Computed values

Ca and Ta co-doped wurtzite AlN (33.3% and 16.7% of cation sites, respectively), single-domain, fully relaxed Al₂₄Ca₁₆Ta₈N₄₈ supercell, one special quasi-random structure by LDA (remark: not checked against measurements) → piezoelectric stress coefficient e31 -0.42 C/m2, piezoelectric stress coefficient e15 -0.26 C/m2, piezoelectric modulus e31,f of a laterally clamped film -3.20 C/m2
vacancy-compensated Sr-doped Pca2₁ Hf₀.₅Zr₀.₅O₂, Sr on 3.12% of cation sites and vacancies on 1.56% of O sites, (111) layer strained biaxially by +3%, random alloy modelled by a single Zr₁₆Hf₁₅SrO₆₃ SQS, no domain walls, long axis as 1 and polarization direction as 3, fluorite taken as the nonpolar reference by LDA (remark: not checked against measurements) → piezoelectric stress coefficient e31 -1.55 C/m2, piezoelectric stress coefficient e32 -1.78 C/m2, piezoelectric stress coefficient e15 -0.22 C/m2, piezoelectric stress coefficient e24 0.94 C/m2
vacancy-compensated Y-doped Pca2₁ ZrO₂, Y on 6.25% of cation sites and vacancies on 1.56% of O sites, (001) layer strained biaxially by -3%, random alloy modelled by a single Zr₃₀Y₂O₆₃ SQS, no domain walls, long axis as 1 and polarization direction as 3, fluorite taken as the nonpolar reference by LDA (remark: not checked against measurements) → piezoelectric stress coefficient e31 0.39 C/m2, piezoelectric stress coefficient e32 -2.30 C/m2, piezoelectric stress coefficient e15 0.19 C/m2, piezoelectric stress coefficient e24 1.02 C/m2
wurtzite Zn0.67Mg0.33O with Sc on 4.17% of the cation sites and compensating vacancies on 2.08% of the cation sites, stress-free, one quasi-random Zn29Mg16Sc2O48 cell, single domain by r2SCAN+rVV10 (remark: not checked against measurements) → piezoelectric stress coefficient e31 -0.58 C/m2, piezoelectric stress coefficient e15 -0.42 C/m2, piezoelectric modulus e31,f of a laterally clamped film -1.84 C/m2
wurtzite GaN with B on 20.8% of the cation sites, stress-free, one quasi-random Ga38B10N48 cell, single domain by r2SCAN+rVV10 (remark: not checked against measurements) → piezoelectric stress coefficient e31 -0.47 C/m2, piezoelectric stress coefficient e15 -0.24 C/m2, piezoelectric modulus e31,f of a laterally clamped film -0.49 C/m2
Pca2_1 Hf₀.₅Zr₀.₅O₂:(Al,Si) with 12.5% Al and 6.25% Si on the cation sublattice and 3.12% charge-compensating V_O on the O sublattice, no applied stress, random alloy modelled by one Hf₁₃Zr₁₃Al₄Si₂O₆₂ SQS, single-domain, axis convention: 1 the longest axis, 3 parallel to P on the fluorite-referenced branch by r2SCAN+rVV10 (remark: not checked against measurements; the polar phase is strongly distorted) → piezoelectric stress coefficient e31 -2.35 C/m2, piezoelectric stress coefficient e32 -1.51 C/m2, piezoelectric stress coefficient e15 -0.28 C/m2, piezoelectric stress coefficient e24 0.83 C/m2
Y-doped polar orthorhombic ZrO₂ (Pca2₁) with Y on 12.5% of cation sites, compensating vacancies on 3.12% of O sites, and the dopants filling adjacent cation planes normal to b in turn, zero stress, Zr₂₈Y₄O₆₂ supercell, single domain, axis 1 ∥ long axis, axis 3 ∥ P (fluorite reference) by r²SCAN (remark: not checked against measurements; the polar phase is strongly distorted) → piezoelectric stress coefficient e31 -0.71 C/m2, piezoelectric stress coefficient e32 -1.13 C/m2, piezoelectric stress coefficient e15 0.00 C/m2, piezoelectric stress coefficient e24 0.81 C/m2
polar orthorhombic (space group No. 29, Pca2_1) Hf₀.₅Zr₀.₅O₂ containing Mo on 12.5% of cation sites and compensating cation-site vacancies on 6.25% of cation sites, no applied stress, random alloy modelled by one Zr₁₄Hf₁₂Mo₄O₆₄ SQS, single-domain, axis convention: 1 the longest axis, 3 parallel to P on the fluorite-referenced branch by GGA-PBEsol (remark: not checked against measurements) → piezoelectric stress coefficient e31 -1.85 C/m2, piezoelectric stress coefficient e32 -0.94 C/m2, piezoelectric stress coefficient e15 -0.19 C/m2, piezoelectric stress coefficient e24 0.31 C/m2